First-principles data

Task: estimate the PBE0-D3(BJ) on r²SCAN+rVV10 geometries result for the reaction Si-C + NH3 → Si-NH2 + H-C of one molecule with one Si-C bond in amorphous Si₄₂C₁₀O₆₄ cell representing H-free SiOC with 9 at.% C (scission of one typical 1.97 Å bond, first shell of attacked Si: 3 O + 1 C, of departing C: 4 Si, Si–C–Si angles involving this bond 100°, 110° and 111°) (remark: barely checked against measurements; the glass is a bond-switching model; other bonds change too; probably about 0.2 eV too low, to judge by coupled cluster on molecules; includes the molecule's move from another atom, where it may react more easily).
Answer: activation barrier (from the molecule's lowest state beside the bond) 1.87 eV

Q: What does r²SCAN+rVV10 give for the reaction SiH4(g) + Cl* → H* + SiH3Cl(g) (exchange with a surface group; the two bonds swap partners) at a surface Si atom on Cl-passivated Si(001)-(2×1) (2.36 nm² slab cell) (remark: not checked against measurements)?
A: The activation barrier (from the adsorbed state) is 1.57 eV, the transition-state energy (relative to the separated reactants) is 1.44 eV and the reverse barrier (from the adsorbed products) is 1.37 eV.

Task: estimate the rev-vdW-DF2//r²SCAN+rVV10 result for the reaction O-H* + HfCl4 → O-HfCl3* + HCl at a full inhibitor layer of acetic acid (bound by AcOH + OH* → C2H3O2* + H2O; 3.4 per nm²), less one molecule per cell, on amorphous WO₃ surface bearing 4.1 OH groups per square nanometer, a model of the native oxide on W metal (lateral cell area: 1.46 nm²) (remark: not checked against measurements; a structure isn't fully relaxed; one patch of a glass that a learned potential made).
Answer: activation barrier (from the adsorbed state) 0.90 eV

Task: estimate the optB88-vdW//r²SCAN+rVV10 result for the reaction tBuCOOH → O2CtBu* + H* (by O-H scission, opening one of the surface's Si-N bonds; tBuCOOH = pivalic acid) on amorphous Si₃N₄ with 4.3 NH₂ and 4.3 NH per 100 Å² of surface (lateral cell area: 1.16 nm²) (remark: r2SCAN+rVV10 missed its lab check on barriers; its edge-sharing tetrahedra may be unusually reactive; one patch of a glass that a learned potential made; the slab has a lower form).
Answer: activation barrier (from the adsorbed state) 0.45 eV and transition-state energy (relative to the separated reactants) -0.69 eV

Task: estimate the optB88-vdW//r²SCAN+rVV10 result for the reaction AsH3 → AsH2* + H* (with the H going to the surface's O, opening one of the surface's Si-O bonds) on amorphous SiO₂ with 4.1 OH/nm² (lateral cell area: 1.45 nm²) (remark: r2SCAN+rVV10 missed its lab check on barriers; one patch of a glass that a learned potential made; the slab has a lower form).
Answer: activation barrier (from the adsorbed state) 2.26 eV and transition-state energy (relative to the separated reactants) 1.76 eV

Q: What does rev-vdW-DF2//r²SCAN+rVV10 give for the reaction PH3(g) → PH2* + H* (dissociative adsorption) at neighbouring atoms of two dimers in one row (bare Ge and bare Ge) on 2×1 reconstruction of the clean Si(001) surface (2.36 nm² slab cell) (remark: r2SCAN+rVV10 missed its lab check on barriers; a higher saddle may lie on the way; the adsorbed state is at another site; the path was followed in a higher electronic state)?
A: The activation barrier (from the adsorbed state) is 1.06 eV.

Q: What does r²SCAN+rVV10 give for the ligand transfer F* + GeCl4 → Cl* + GeFCl3, which hands Cl to a top Zr atom (originally bonded to 6 F) on ZrF₄ (β polymorph), (100) surface (lateral cell area of 1.54 nm²) (remark: this method missed its lab check on barriers)?
A: The activation barrier (from the adsorbed state) is 0.68 eV, the transition-state energy (relative to the separated reactants) is 0.08 eV, the reverse barrier (from the adsorbed products) is 0.43 eV and the overall barrier (largest rise from any state to a later one, desorption included) is 0.92 eV.

Q: What does rev-vdW-DF2//r²SCAN+rVV10 give for the reaction O-H* + hexyne → O-(hexyne·H)* (hexyne = 3-hexyne) on amorphous Ta₂O₅ with 4.7 OH/nm² (lateral cell area: 1.27 nm²) (remark: r2SCAN+rVV10 missed its lab check on barriers; a lower path may exist; one patch of a glass that a learned potential made; the saddle may be that of another motion; the slab has a lower form)?
A: The activation barrier (from the adsorbed state) is 1.44 eV and the transition-state energy (relative to the separated reactants) is 0.56 eV.

Task: estimate the RPBE//r²SCAN+rVV10 result for the etch step CH3F(g) → CH3 (on 1 O) + F (on 2 Sr) (CH3F breaking its C-F bond) on bare tetragonal SrTiO3(001), SrO-ended (1.21 nm² cell) (remark: not checked against measurements).
Answer: activation barrier (from the adsorbed state) 1.87 eV, transition-state energy (relative to the separated reactants) 1.85 eV and reverse barrier 3.19 eV

Q: What does rev-vdW-DF2//r²SCAN+rVV10 give for the reaction [C4H12NSi]* + Mo(C6H6)2 → [C4H12NSi]Mo(C6H6)* + C6H6 at a full inhibitor layer of bis(dimethylamino)dimethylsilane (bound by SiMe2(NMe2)2 + H* → SiC4H12N* + C2H7N; 1.8 per nm²), less one molecule per cell, on amorphous Al₂O₃ with 7.2 OH/nm² (lateral cell area: 1.11 nm²) (remark: not checked against measurements; an unconfirmed saddle; one patch of a glass that a learned potential made; the slab has a lower form)?
A: The activation barrier (from the adsorbed state) is 2.94 eV.

Task: estimate the RPBE//r²SCAN+rVV10 result for the reaction SiMe3(OMe) → C4H11OSi* + H* (by C-H scission; SiMe3(OMe) = methoxytrimethylsilane) on clean Ru(0001) (lateral cell area: 1.01 nm²) (remark: r2SCAN+rVV10 missed its lab check on barriers).
Answer: activation barrier (from the adsorbed state) 0.67 eV and transition-state energy (relative to the separated reactants) 1.31 eV

Task: estimate the HSE06-D3(BJ)//r²SCAN+rVV10 result for the reaction O-H* + Ru(EtCp)(NC4H4) → O-Ru(EtCp)* + pyrrole (Ru(EtCp)(NC4H4) = (ethylcyclopentadienyl)(pyrrolyl)ruthenium) on amorphous HfO₂ with 6.7 OH/nm² (lateral cell area: 1.19 nm²) (remark: r2SCAN+rVV10 missed its lab check on barriers; one patch of a glass that a learned potential made).
Answer: activation barrier (from the adsorbed state) 1.93 eV and transition-state energy (relative to the separated reactants) -0.19 eV

Task: estimate the HSE06-D3(BJ)//r²SCAN+rVV10 result for the reaction BH3(g) → BH2* + H* (dissociative adsorption) at the two atoms of one dimer (bare Ge and bare Ge) on clean Si₀.₇₅Ge₀.₂₅(001)-(2×1) at the in-plane lattice constant of Si (−1.0% strain) (2.36 nm² slab cell) (remark: r2SCAN+rVV10 missed its lab check on barriers; one random arrangement of the alloy).
Answer: activation barrier (from the adsorbed state) 0.13 eV, transition-state energy (relative to the separated reactants) -1.36 eV and reverse barrier 0.06 eV

Task: estimate the r²SCAN on r²SCAN+rVV10 geometries result for the reaction P=O + H2O → P(OH)-OH of one molecule with one P=O bond in phosphosilicate glass with one P to eight Si (modelled as Si32P4O74) (at the bond with the lowest transition state found) (remark: barely checked against measurements; the glass is a bond-switching model; probably about 0.2 eV too low, to judge by coupled cluster on molecules).
Answer: activation barrier (from the molecule's lowest state beside the bond) 1.28 eV

Task: estimate the r²SCAN on r²SCAN+rVV10 geometries result for the reaction Si-H + NH3 → Si-NH2 + H2 of one molecule with one Si-H bond in hydrogenated amorphous silicon nitride (a-SiN:H, 20 at.% H, Si₄₄N₆₂H₂₆ supercell) (mean of representative bonds, n = 3) (remark: barely checked against measurements; the glass is a bond-switching model; probably about 0.2 eV too low, to judge by coupled cluster on molecules).
Answer: activation barrier (from the molecule's lowest state beside the bond) 2.24 eV

Q: What does RPBE//r²SCAN+rVV10 give for the reaction MoCp2H2 → MoH2(C5H5)* + C5H5* (MoCp2H2 = bis(cyclopentadienyl)dihydridomolybdenum) on clean C54-TiSi₂(001) surface (lateral cell area: 1.57 nm²) (remark: r2SCAN+rVV10 missed its lab check on barriers; a higher saddle may lie on the way; other bonds change too; the adsorbed molecule has a nearly broken bond; the slab has a lower form)?
A: The activation barrier (from the adsorbed state) is 0.97 eV.

Task: estimate the HSE06-D3(BJ)//r²SCAN+rVV10 result for the etch step (*Ge)2GeBr2 + HBr(g) → (*Ge)GeBr3 + *GeH (HBr breaking the Ge-Ge back bond; once the site has reacted with 1 Br2) on Ge(111) whose top-layer Ge atoms each carry one Br (lateral cell area of 1.25 nm²) (remark: r2SCAN+rVV10 missed its lab check on barriers; a barrierless path may exist; a higher saddle may lie on the way; an adsorbed atom starts beneath the surface; includes the strain of a crowded layer; other bonds change too; the saddle covers only a later part of the step).
Answer: activation barrier (from the start of the path) 0.89 eV and transition-state energy (relative to the separated reactants) -0.82 eV

Q: What does RPBE//r²SCAN+rVV10 give for the reaction H* + H* → H2(g) (recombinative desorption) at the two atoms of one dimer (Si-H and Si-H) on otherwise clean Si(001)-2×1, with one Sb atom just under the site (2.36 nm² cell) (remark: r2SCAN+rVV10 missed its lab check on barriers; a lower path may exist)?
A: The activation barrier is 2.45 eV and the reverse barrier (from the adsorbed products) is 0.69 eV.

Task: estimate the rev-vdW-DF2//r²SCAN+rVV10 result for the ligand transfer F* + AlCl(CH3)2 → Cl* + AlF(CH3)2, which hands Cl to a top Zn atom (originally bonded to 4 F and 1 O; already with 1 Cl in place of as many F) on fluorinated (101̄0)-oriented wurtzite ZnO, fluorine areal density 11.9×10¹⁴ cm⁻² (lateral cell area of 1.34 nm²) (remark: r2SCAN+rVV10 missed its lab check on barriers; a higher saddle may lie on the way; a lower path may exist; the surface is metastable, as it has a lower form).
Answer: activation barrier (from the adsorbed state) 0.14 eV, transition-state energy (relative to the separated reactants) -1.52 eV, reverse barrier (from the adsorbed products) 0.50 eV and overall barrier (largest rise from any state to a later one, desorption included) 1.36 eV

Q: What does RPBE//r²SCAN+rVV10 give for the reaction WCl5 → WCl4* + Cl* (dissociative adsorption) on bare Cu(111) (0.88 nm² cell) (remark: r2SCAN+rVV10 missed its lab check on barriers)?
A: The activation barrier (from the adsorbed state) is 0.21 eV, the transition-state energy (relative to the separated reactants) is 0.20 eV and the reverse barrier is 0.24 eV.

Task: estimate the r²SCAN+rVV10 result for the reaction O-SnMe(NMe2)2* + H2O → O-SnMe(NMe2)(OH)* + HNMe2 (co-reactant's ligand exchange; following O-H* + SnMe(NMe2)3 → O-SnMe(NMe2)2* + HNMe2; the grafted Sn is bonded to two O of the surface) on amorphous InGaZnO4 with 6.9 OH per nm² (1.16 nm² cell) (remark: this method missed its lab check on barriers; a higher saddle may lie on the way; one patch of a glass that a learned potential made).
Answer: activation barrier (from the adsorbed state) 0.59 eV, transition-state energy (relative to the separated reactants) -0.36 eV, reverse barrier (from the adsorbed products) 0.55 eV and overall barrier (largest rise from any state to a later one, desorption included) 0.62 eV

Q: What does RPBE//r²SCAN+rVV10 give for the reaction SiH4(g) + H* → SiH3* + H2(g) (exchange with a surface group; the molecule's H atom bonds to the surface group's H atom, and the rest of the molecule stays on the surface) at a surface N adatom on H-covered AlN(0001) with a 2×2 N-adatom reconstruction (1.00 nm² slab cell) (remark: not checked against measurements)?
A: The activation barrier (from the adsorbed state) is 2.77 eV, the transition-state energy (relative to the separated reactants) is 2.88 eV and the overall barrier (largest rise from any state to a later one, desorption included) is 2.88 eV.

Task: estimate the rev-vdW-DF2//r²SCAN+rVV10 result for the reaction 2 As (top layer) → As2(g) + a dimer vacancy (desorption of a group V dimer) at the two atoms of one dimer (bare As and bare As) on clean GaAs(001) with the β2(2×4) reconstruction (first-layer dimer, supercell area 2.55 nm²) (remark: not checked against measurements; for the first to leave a perfect terrace; no saddle was found).
Answer: activation barrier 3.03 eV

Task: estimate the r²SCAN+rVV10 result for the reaction GeH4(g) → GeH3* + H* (dissociative adsorption) at the two atoms of one dimer (bare Si and bare Si) on clean Si(001)-2×1, with one C atom just under the site (2.36 nm² cell) (remark: this method missed its lab check on barriers; a barrierless path may exist).
Answer: activation barrier (from the adsorbed state) 0.24 eV, transition-state energy (relative to the separated reactants) -0.17 eV, reverse barrier 2.39 eV and overall barrier (largest rise from any state to a later one) 0.24 eV